the aqueous cleavage of the Hf-O bond of HfF3-OHf(OH)3 (a cluster model of HfO2) by acid hydrolysis with H3O⁺, 3 further explicit waters, etchant at 1 mol/L, hydrolysis | PBE0-D3(BJ)/SMD//B3LYP-D4 (remark: this method missed its lab check; the metal has fewer neighbors than in many solids, so may react far more easily than its film; the metal may hold too few waters; ωB97M-V's barriers on metals are below measured ones; forms with a further bridge, which can be much lower, were left out) | maximum Gibbs energy rise from the reactants or any minimum to a later transition state at 25 °C 64.8 kJ/mol | common logarithm of the transition-state theory (TST) rate per bond per second in 1 molar etchant at 25 °C 1.4
monolayer graphene in vacuum, one impact of a neutral 50 eV Ar atom, normally incident on a substrate at 0 K, aimed 0.1 Å off the center of the widest hollow among the outermost atoms, along a line 1.32 and 1.36 Å from two top-layer carbon atoms, depths from the outermost substrate atom, negative on the vacuum side | r2SCAN molecular dynamics (remark: one trajectory, not a mean) | E_kin of the slab at 219.6 fs 21.39 eV
amorphous LaAlO3, reaction Al-O + NH3 → Al-NH2 + H-O of one molecule with one Al-O bond, at one 1.81 Å bond picked as typical, with the attacked Al bonded to 4 O, and the leaving O to 2 Al and 2 La at angles of 94°, 97° and 158° to the bond | transition-state theory on r2SCAN+rVV10 (remark: not checked against measurements; a learned potential made the glass; other bonds change too; the search is unsure in glasses with a metal; rough, as the saddle's unstable mode wasn't resolved; the attacked bond doesn't fully break; no tunnelling or back reaction) | log₁₀ of the pseudo-first-order rate constant per bond in s⁻¹, in equilibrium with gas at 1 bar and 400 °C -11.9 | log₁₀ of the pseudo-first-order rate constant per bond in s⁻¹, in equilibrium with gas at 1 bar and 900 °C -4.8
tetragonal rutile tin dioxide, point defect Tc_Sn, μ_tot(q = +2) = 1 μB, μ_tot(q = +1) = 2 μB | r2SCAN + one-dimensional multiphonon theory with HSE06 coupling (remark: other routes probably dominate; depends on where the coupling is taken; such values missed their lab check badly, and real capture can be far faster) | direct non-radiative multiphonon capture cross-section for electrons at 300 K, defect initially in charge state +2 1.3e-19 cm²
pristine Ag(111), ordered monolayer of the sulfonic acid C12H26O3S (R-SO3H → RSO3* + ½ H2, R = dodecyl), 3.97 molecules per square nanometre, with 2 in the computational cell | BEEF-vdW on rev-vdW-DF2 geometries (remark: this kind of calculation missed its lab check; such changes were mostly too negative) | change in work function after coating (Δφ) -0.79 eV
a-InGaZnO (In:Ga:Zn = 1:2:1), Zn atom (bonded to 4 O at 1.92 to 1.99 Å), defect-free, melt-quenched sample 5 | HSE06 on r2SCAN geometries (remark: such values missed their lab check; a learned potential made the glass) | C_Q(⁶⁷Zn) 17.4 MHz
tungsten mononitride (Pm-3m), S at a vacancy trap on the W sublattice | RPBE on rescaled r2SCAN geometries (remark: not checked against measurements; the lowest interstitial has a host atom off its site, which may take a high barrier to reach; in the undisturbed crystal it would dissolve less, bind to vacancies more strongly and perhaps move faster) | base-10 logarithm of the number of vacancies per host atom needed to bind half of the sulfur atoms at 100 °C -46.9 | base-10 logarithm of the number of vacancies per host atom needed to bind half of the sulfur atoms at 400 °C -26.3 | base-10 logarithm of the number of vacancies per host atom needed to bind half of the sulfur atoms at 800 °C -16.7
a free-standing (101) film of 6 cation layers cut from anatase (I41/amd) TiO2, 2×1 cell, bare, doped with 1 Ba for Ti and 1 O vacancy per 39 Å² cell, dopants in the outermost cation layer | r2SCAN on r2SCAN+rVV10 geometries (remark: not checked against measurements) | solution energy (taking up rock-salt BaO and giving off rutile TiO2) -0.755 eV per Ba | doping-induced change in the vacuum level difference (dopant-side surface minus opposite surface) -2.51 eV
reaction Ru(tmm)(CO)3* → Ru(CO)3* + tmm* on Al-terminated RuAl(100) precovered with 6.2 CH3 per nm², 1.61 nm² cell, tmm: trimethylenemethane | r2SCAN+rVV10//rev-vdW-DF2 (remark: the same calculation in rev-vdW-DF2 missed its lab check on clean surfaces' barriers; a lower path may have been missed; DFT didn't follow the whole path; the saddle is mainly another motion than the bond's breaking) | activation energy from the adsorbed reactant 1.53 eV | transition-state energy relative to the gas-phase reactant 0.71 eV
near-interface O interstitial in SiO2/Si(111), 0.4 Å into the Si from interface 2, bonded to 2 Si at charge 0 | HISS (remark: one site in one model; shallow levels aren't counted) | q for all EF within the Si band gap 0.00 e
elementary step MoO2I2* → MoOI2* + O* on CH3-covered Mo(110) with 7.1 preadsorbed CH3 per nm², supercell area of 1.12 nm² | harmonic transition-state theory on rev-vdW-DF2 (remark: this method missed its lab check on clean surfaces' barriers; the saddle has no imaginary mode on a rigid slab; may be too fast, as any rise to the separated fragments isn't counted) | log₁₀ of the forward rate constant kf (s⁻¹) at 200 °C 6.3 | log₁₀ of the forward rate constant kf (s⁻¹) at 300 °C 7.5 | log₁₀ of the forward rate constant kf (s⁻¹) at 400 °C 8.3 | log10 of the reactive sticking coefficient at 300 °C, neglecting site blocking by the layer 0.0
amorphous ZrO2 film on amorphous Al2O3, Al atom (bonded to 3 O at 1.86 to 1.89 Å and 1 Zr at 3.15 Å; 1.7 Å from the defect's centre; 1.6 Å into the amorphous Al2O3 from the interface) at an O vacancy (charge 0; 0.1 Å into the amorphous Al2O3 from the interface) in a stack | PBEsol ΔSCF on HSE06 geometries (remark: atoms' shifts narrowly missed their lab check; one small model of the interface; the frozen core made Al's shifts 12% off in test molecules) | ΔBE (Al 2p, same atom, with defect minus without) -1.12 eV | Al 2p chemical shift due to initial-state effects, relative to the same atom in the defect-free system -0.32 eV | final-state component of the Al 2p CLS vs. the same atom in the defect-free cell -0.80 eV
silicon (Fd-3m), interstitial ruthenium atom at a 90° Shockley partial dislocation, Burgers vector 1/6⟨112⟩, line along ⟨110⟩, glide plane (111), core structure: glide set, with the double-period reconstruction, one defect per 15.4 Å of line | DFT (r2SCAN) (remark: this method missed its lab check) | defect–dislocation interaction energy at defect charge q = 0, with attraction counted as positive 0.52 eV | defect–dislocation interaction energy at defect charge q = +1, with attraction counted as positive 0.59 eV | defect–dislocation interaction energy at defect charge q = -1, with attraction counted as positive 0.75 eV
gas-phase dissociative ionization e⁻ + Pt(CO)3(PMe3) → Pt(CO)2(PMe3)⁺ + CO + 2 e⁻ | B2GP-PLYP-D3(BJ)//ωB97X-D3(BJ) (remark: not checked against measurements) | thermochemical threshold Eth(0 K) 7.94 eV
nitrogen vacancy near the interface between hexagonal BN and monolayer WSe2, 1.9 Å into the h-BN from interface 1, at a site bonded to 3 B | r2SCAN+rVV10 (remark: one site in one model; one charge is only metastable; includes a wider rearrangement of the stack; not converged with the cell's size; the same calculation in HSE06 missed its lab check) | defect level (+1/0) above the valence band edge of monolayer WSe2 1.44 eV
Mo(110)/m-HfO2(010)/Mo(110) (+5.6 O/nm²), Hf atom (bonded to 6 O at 2.04 to 2.23 Å; 2.1 Å from the defect's centre; 3.2 Å into the monoclinic HfO2(010) from the electrode's outer plane) at an O vacancy (4.4 Å into the monoclinic HfO2(010) from the electrode's outer plane) in a stack | LAK ΔSCF on r2SCAN geometries (remark: atoms' shifts narrowly missed their lab check; one small model of the interface; the frozen core made Hf's shifts 21% too large in test molecules) | ΔBE (Hf 4f, same atom, with defect minus without) -0.56 eV
inward F diffusion at the C54 TiSi2(131) surface with Si/Ti termination, axes a < b < c, the most weakly bound atom of an adsorbed layer of 5.4 F atoms/nm² (4 per cell), with the others left on the surface, from its most stable site on the surface to that up to 2.15 Å deep | BEEF-vdW + harmonic transition-state theory on rescaled rev-vdW-DF2 geometries and vibrations (remark: not checked against measurements; the saddle leads to a state with a displaced host atom) | log10 k (k in s⁻¹) at 200 °C -15.7 | log10 k (k in s⁻¹) at 300 °C -10.8 | log10 k (k in s⁻¹) at 400 °C -7.3
wurtzite GaN with Ca on 25% of the cation sites and Sn on 25% of the cation sites, stress-free, one quasi-random Ga24Ca12Sn12N48 cell, uniform polarization reversal through the layered hexagonal structure | r2SCAN+rVV10 (remark: this method missed its lab check; real films switch at far lower fields) | forward intrinsic coercive field (maximum-slope estimate from the switching path) 23.5 MV/cm | ideal coercive field from the steepest point of the switching energy profile, backward 21.2 MV/cm
OH-terminated α-cristobalite SiO2(101) with 4.9 single Si-OH groups per nm², band of the Si-O stretch of O bonded to Ge and Si (mixed with the Ge-O stretch of O bonded to Ge and Si; one mode per cell) at the reacting site after the step Ge-O-H* + Hf(NMe2)4 → Ge-O-Hf(NMe2)3* + HNMe2 (earlier: GeCl4 binds at O-H and loses Cl as HCl, then H2O replaces the grafted group's Cl with OH, releasing HCl (three times)), 1.6 nm² surface cell | rev-vdW-DF2 (remark: such values missed their lab check in r2SCAN+rVV10; the product may have lower forms) | harmonic frequency 1045 1/cm
SiO2 (amorphous, Si:OH = 6:1, model formula Si36O75H6), reaction Si-O + HBr → Si-Br + H-O of one molecule with one Si-O bond, bare site, d(Si–O) = 1.61 Å at one site picked for a low product energy, attacked Si coordination 4 O, leaving O coordination 2 Si, ∠ to bond 141° | r2SCAN+rVV10 (remark: the glass is a bond-switching model) | Bader charge on Si at the site of attack 3.27 e | Bader charge of the leaving oxygen -1.64 e
hydroxylated (-111) surface of monoclinic HfO2 with 2.3 terminal and 2.3 bridging OH groups per nm², Br atom (bonded to Hf of the surface; accepting an H bond from O) of reacted SiBr4 (split into Br3Si (on Hf and O) and Br (on Hf)), θ = 0.76 nm⁻² | r2SCAN+rVV10 (remark: other products may be lower) | Br–Hf bond length to the surface 2.72 Å | r(H···A) as hydrogen-bond acceptor from O–H 2.22 Å | height above the topmost non-hydrogen atom of the adsorbate-free surface 1.0 Å
wet-etch step in which H3PO4 in water breaks the Si-O bond of the SiO2 cluster model Si(OH)3-OSi(OSiH3)3, 3 additional explicit H₂O, etchant at 1 mol L⁻¹, associative reaction path | ωB97M-V/SMD//B3LYP-D4 (remark: this method missed its lab check; the change with temperature is unreliable) | maximum Gibbs energy rise from the reactants or any minimum to a later transition state at 80 °C 76.5 kJ/mol | common logarithm of the transition-state theory (TST) rate per bond per second in 1 molar etchant at 80 °C 1.6 | maximum Gibbs energy rise from the reactants or any minimum to a later transition state at 160 °C 94.2 kJ/mol | common logarithm of the transition-state theory (TST) rate per bond per second in 1 molar etchant at 160 °C 1.6
hydroxylated α-Al2O3(0001) slab bearing 15.3 bridging OH per square nanometer of surface, band of the O-H stretch of OH bonded to two Al (the higher in wavenumber of 2 such; 2 modes per cell) at the reacting site before the step O-H* + Ru(EtCp)2 → O-Ru(EtCp)* + EtCpH, 1.4 nm² surface cell | r2SCAN+rVV10 (remark: such values missed their lab check in r2SCAN+rVV10) | intensity-weighted centroid of the harmonic frequencies 3865 1/cm | Morse-corrected vibrational frequency 3678 1/cm | vibrational wavenumber in the harmonic approximation with hydrogen exchanged for deuterium 2813 1/cm
w-ZnO:Cd with Cd at 8.33% of cation sites, film orientation (0001), 0% biaxial strain, Zn44Cd4O48 simulation cell, one quasi-random structure | r2SCAN+rVV10 (remark: not checked against measurements) | longitudinal wave velocity along the c axis at constant electric displacement 6.25 km/s
reaction HfCp2Cl2* → HfCpCl2* + (Cp)* on Hf/N-terminated HfN(100) | harmonic transition-state theory on rev-vdW-DF2 (remark: this method missed its lab check on barriers; DFT didn't follow the whole path) | log₁₀ of the forward rate constant kf (s⁻¹) at 200 °C 11.9 | log₁₀ of the forward rate constant kf (s⁻¹) at 300 °C 11.9 | log₁₀ of the forward rate constant kf (s⁻¹) at 400 °C 11.9 | log10(k_rev/s⁻¹) at 300 °C, per site at unit coverages -2.4 | log10 of the reactive sticking coefficient at 300 °C 0.0
C-type yttria, point defect Sn_Y, yttrium site having 6 oxygen neighbours, mean distance 2.28 Å, excess of spin-up over spin-down worth 1 μB at charge -2 and 0 μB at charge -3 | r2SCAN + one-dimensional multiphonon theory with HSE06 coupling (remark: one charge is never the lowest (negative U); depends on where the coupling is taken; such values missed their lab check badly, and real capture can be far faster) | direct non-radiative multiphonon capture cross-section for electrons at 300 K, defect initially in charge state -2 7e-24 cm²
zirconium carbide (Fm-3m), point defect Rh_i | PBEsol on r2SCAN geometries (remark: not checked against measurements; it pushes an atom of C off its site) | dissolution energy of Rh, referenced to bulk Rh 6.25 eV
dissociation of [Ce(C3H3O4)(H2O)7]³⁺ into [Ce(C3H3O4)(OH)(H2O)6]²⁺ and H⁺ in water, ligand, in any protonation state: malonate | r2SCAN-D4/SMD//B3LYP-D4 with no outer waters and a literature proton hydration energy (remark: the same calculation in ωB97M-V/SMD missed its lab check; the method's mean absolute error on like measurements is 4.0 log units) | acid dissociation constant (pKa) at 25 °C -5.6
Ga vacancy with added H near the interface of Al2SiO5 on GaN(0001), d = 3.5 Å into GaN, interface 1: Ga-polar GaN(0001)/Al2SiO5 | hybrid DFT (HSE06) (remark: one site in one model; the defect moves or rebonds away from this site) | total spin magnetisation in charge state +4 0.00 μ_B | nearest-neighbour distance of the H atom (H–N), q = +4 1.011 Å | IAO charge of the H atom, charge state +4 0.29 e
hcp Ru (20-21)[1-210] symmetrical tilt grain boundary containing Ni, on Ru sites, solute coverage 1.39 atoms/nm² | LAK + Landauer transport (remark: the same calculation in r2SCAN missed its lab check on pure metals' clean boundaries; may not be converged) | solute contribution to the specific grain boundary resistance 0.031 fΩ m² | RA 0.497 fΩ m² | mean probability of electron backscattering at the interface 42.8 % | Landauer conductance divided by cross-sectional area 0.8613 ×10¹⁵ S/m²
disilicon dinitride oxide (Cmc21), N_O-C_N, charge -1, spin 1/2, about C1 symmetry, nucleus: Si with 3 N at 1.62 to 1.76 Å and 1 C at 1.82 Å, 1.82 Å from the atom with the most spin | hybrid DFT (HSE06) (remark: the isotropic part lacks core polarization) | isotropic part of the ²⁹Si hyperfine tensor 25.9 MHz | anisotropic part b of the silicon-29 hyperfine interaction (where A∥ = a + 2b) 0.67 MHz
Sc at the Cu(111)/β-Si3N4(0001) coincidence interface, lowest-energy interstitial position, area per solute 0.50 nm², commensurate at 9:1 surface cells, twist angle of 0°, in-plane strains of -0.3% and -0.3% in Si3N4 | DFT (r2SCAN) (remark: not checked against measurements; an idealized interface, with no sites tried inside the Si3N4) | energy of the segregated solute minus that of the solute on a substitutional site in bulk Cu -1.47 eV